Calculated properties

According to DFT-LDA, a parallel bilayer of MoSi2N4 midway between AbBcBbA BcCaCcB and AbBcBbA CaAbAaC stacking (stacking read from the bottom up, capitals denote anions, perpendicular displacement field D/ε0, positive from bottom to top, ions clamped) (remark: not checked against measurements) has an energy relative to AbBcBbA BcCaCcB stacking at -2 V/nm of 8.65 meV per unit cell, an energy relative to AbBcBbA BcCaCcB stacking at -1 V/nm of 9.20 meV per unit cell, an energy relative to AbBcBbA BcCaCcB stacking at -0.4 V/nm of 9.52 meV per unit cell, an energy relative to AbBcBbA BcCaCcB stacking at 0 V/nm of 9.74 meV per unit cell, an energy relative to AbBcBbA BcCaCcB stacking at 0.4 V/nm of 9.95 meV per unit cell and an energy relative to AbBcBbA BcCaCcB stacking at 1 V/nm of 10.27 meV per unit cell.
According to r²SCAN+rVV10, a parallel bilayer of WSi2N4 midway between AbBcBbA BcCaCcB and AbBcBbA CaAbAaC stacking (stacking read from the bottom up, capitals denote anions, perpendicular displacement field D/ε0, positive from bottom to top, ions clamped) (remark: not checked against measurements) has an energy relative to AbBcBbA BcCaCcB stacking at -2 V/nm of 11.63 meV per unit cell, an energy relative to AbBcBbA BcCaCcB stacking at -1 V/nm of 12.17 meV per unit cell, an energy relative to AbBcBbA BcCaCcB stacking at -0.4 V/nm of 12.49 meV per unit cell, an energy relative to AbBcBbA BcCaCcB stacking at 0 V/nm of 12.71 meV per unit cell, an energy relative to AbBcBbA BcCaCcB stacking at 0.4 V/nm of 12.92 meV per unit cell and an energy relative to AbBcBbA BcCaCcB stacking at 1 V/nm of 13.24 meV per unit cell.